First-principles data

PBEsol predicts that H substituting for O (site 1 of 6) in Bi2S3O12 (C2/c) (1 in 24) has a net spin moment of the cell of 1 μB and a largest spin moment on one atom of 0.263 μB. optPBE-vdW predicts that a vanadium atom occupying a manganese lattice site in Cu3Au-type MnNi3 (1 out of 8) (remark: doubtful) has a net spin moment of the cell of 32.49 μB. SCAN+rVV10 gives a zinc atom occupying a lithium lattice site in ferroelectric lithium niobate (No. 161) (1 out of 8) (remark: doubtful) a net spin moment of the cell of 0.316 μB and a largest spin moment on one atom of 0.063 μB. r2SCAN gives a sodium atom occupying a magnesium lattice site in wurtzite magnesium selenide (No. 186) (1 out of 18) a net spin moment of the cell of 1 μB and a largest spin moment on one atom of 0.153 μB. LDA gives a nickel atom occupying a zinc lattice site in Cs1 Te3 Y1 Zn1 (No. 63) (1 out of 6) a net spin moment of the cell of 1.992 μB and a largest spin moment on one atom of 1.033 μB. rMS-RPBEl predicts that a zinc atom occupying a copper lattice site in Al1 Co1 Cu1 (No. 216) (1 out of 8) (remark: doubtful) has a net spin moment of the cell of 10.58 μB. HLE16 gives a silver atom occupying a cadmium lattice site (site 3 of 3) in Cd3 Ga2 Hf1 O8 (No. 1) (1 out of 6) a net spin moment of the cell of 0.999 μB and a largest spin moment on one atom of 0.244 μB. rev-vdW-DF2 predicts that a phosphorus atom occupying a selenium lattice site (site 2 of 3) in ordered ReS0.5Se1.5 (No. 2) (1 out of 18) has a net spin moment of the cell of 0.997 μB and a largest spin moment on one atom of 0.238 μB. r2SCAN predicts that Br substituting for O (next to 1 Ti) in Ruddlesden-Popper Sr2TiO4 (I4/mmm) (1 in 20) (remark: doubtful) has a net spin moment of the cell of 0.111 μB and a largest spin moment on one atom of 0.018 μB. r2SCAN predicts that a sulfur atom occupying a bromine lattice site (next to 2 Be) in Be1 Br3 Cs1 (No. 36) (1 out of 18) has a net spin moment of the cell of 1 μB and a largest spin moment on one atom of 0.491 μB. HISS predicts that an aluminum atom occupying an iron lattice site in a sheet of Fe2 Ga2 S5 (1 out of 8) (remark: not the ground state) has a net spin moment of the cell of 27.16 μB and a largest spin moment on one atom of 3.615 μB. PBEsol predicts that a strontium atom occupying a sodium lattice site in B1 C1 Na1 (No. 194) (Sr doping level: 7.14%) (remark: doubtful: the moment doesn't fit the electron count, so bands are partly filled on this k-mesh) has a net spin moment of the cell of 0.528 μB and a largest spin moment on one atom of 0.049 μB. HSE06 predicts that neutral antisite lithium on the yttrium sublattice in YLF (No. 88) (24 atoms per supercell) has a net spin moment of the cell of 2 μB and a largest spin moment on one atom of 0.544 μB. r2SCAN predicts that neutral antisite antimony on the aluminum sublattice in ordered In0.5Al0.5As0.5Sb0.5 (No. 115) (32 atoms per supercell) (remark: doubtful) has a net spin moment of the cell of 0.222 μB and a largest spin moment on one atom of 0.038 μB. PBEsol predicts that a neutral Rb vacancy in RbTbS2 (R-3m) (28-atom cell) has a net spin moment of the cell of 43 μB and a largest spin moment on one atom of 5.933 μB. PBEsol predicts that a neutral magnesium vacancy defect (site 2 of 2) in magnesium chromate (No. 12) (24 atoms per supercell) has a net spin moment of the cell of 2 μB and a largest spin moment on one atom of 0.351 μB.